DFT results

Formula & Space group & Case & Method & Remark & Result \\
\hline
Fe3GaTl2 & No. 123 & - & WC & - & maximum local spin moment 2.561 μB \\
C14H24N2NiO15P4 & No. 15 & under 1.5 GPa & r2SCAN+rVV10 & - & maximum local spin moment 1.679 μB \\
Mg3MnO4 & No. 47 & under biaxial strain of +1.6% in the (010) plane & SCAN+rVV10 & - & maximum local spin moment 4.457 μB \\
TiVPtS6 & No. 8 & ε_biax = -3% in the (010) plane, all other strains zero & HSE06+D3(BJ) & - & maximum local spin moment 1.171 μB \\
LaMn2SiN & No. 63 & +1.5% axial strain in the [100] direction & PBEsol+U & - & maximum local spin moment 4.002 μB \\
Sr2FeTaO6 & No. 123 & under biaxial strain of +1% in the (001) plane & rev-vdW-DF2+U & - & maximum local spin moment 4.295 μB \\
Ni3Mg & No. 139 & - & PBEsol+SOC & - & maximum local spin moment 0.424 μB; largest orbital moment magnitude on any atom 0.057 μB \\
RuAgF6 & No. 163 & under 20 GPa & B1WC & - & maximum local spin moment 2.055 μB \\
SnB2VO6 & No. 148 & - & r2SCAN meta-GGA & - & maximum local spin moment 1.063 μB \\
Pr2Fe2O3Se2 & No. 139 & - & HSE06 hybrid DFT & - & maximum local spin moment 3.289 μB \\
AuMnO2 & R-3m & - & HSE06 hybrid DFT & - & maximum local spin moment 4.028 μB \\
mawsonite Cu6Fe2SnS8 & - & ε_biax = +3% in the (001) plane, all other strains zero & HSE06 hybrid DFT & not the ground state & maximum local spin moment 3.606 μB \\
VMoF6 & No. 148 & - & HSE12s & - & maximum local spin moment 2.630 μB \\
V2Sn3S6Se4 & No. 156 & - & HSE06 hybrid DFT & - & maximum local spin moment 1.361 μB \\
HfZrVS6 & No. 8 & (010)-layered antiferromagnetic order & HSE06+D3(BJ) & - & maximum local spin moment 1.110 μB \\
HoKSe2 & No. 166 & - & HSE06 hybrid DFT & - & maximum local spin moment 3.945 μB \\
MoPO5 & C2/c & at 4 GPa & MS-PBEl & - & maximum local spin moment 0.941 μB \\
RbNa2MnO4 & I-4 & on the lattice of RbNa2ReO4 & rMS-RPBEl & - & maximum local spin moment 1.597 μB \\
CrFCl2 & Immm & - & rev-vdW-DF2 & - & maximum local spin moment 2.823 μB; E_MCA (positive: easy axis, negative: easy plane) 0.013 meV atom⁻¹; K_u 0.111 MJ/m³; orbital magnetic moment μ_L of the most magnetic species -0.032 μB \\
BeMn3Te4 & No. 115 & - & r2SCAN meta-GGA & not the ground state & maximum local spin moment 4.471 μB \\
La6IrO12 & R-3 & - & DFT (PBEsol) & - & maximum local spin moment 1.524 μB \\
CaSc2FeSe6 & No. 148 & - & HSE06 hybrid DFT & - & maximum local spin moment 3.839 μB \\
PdNiF6 & No. 148 & up-up-down-down magnetic structure & DFT (PBEsol) & - & maximum local spin moment 1.503 μB; ΔE with respect to the FM-start solution 9.977 meV per Ni atom \\
Ba2VInAl2S8 & No. 111 & - & MS0 & - & maximum local spin moment 1.873 μB \\